| Crystal | Symmetry | System | Method | Result |
|---|---|---|---|---|
| BaCu2O4 | P4/mnc | (100) surface | r²SCAN+rVV10 | surface energy 0.52 J m⁻² |
| KSn3RuF3 | Pm-3m | - | r²SCAN+rVV10 | theoretical band-gap energy 1.51 eV |